tetragonal Ti3MoRu2 (space group P4/mmm, #123)
functional: DFT-LDA
DOS within ~0.4 eV of E_F: 0.689 states/eV per atom